compound	system	functional	remark	transition-state energy relative to the separated reactants [eV]
(100)-(2×1) Si0.5Ge0.5 with one Cl on each dimer atom	etch step (*Ge)GeCl3 + Cl(g) → *Ge• + GeCl4(g) (Cl• breaking the last Ge-Ge back bond; once the site has reacted with 2 Cl2), initial bond lengths of one Ge at the site: Ge–Cl 2.17, 2.17 and 2.18 Å, Ge–Ge 2.57 Å, 1.22 nm² surface cell	rev-vdW-DF2//r2SCAN+rVV10	r2SCAN+rVV10 missed its lab check on barriers; a lower path may exist; includes the strain of a crowded layer; one random arrangement of the alloy; semilocal DFT tends to lower or remove radicals' barriers; without the halogen atom's spin-orbit coupling	-0.23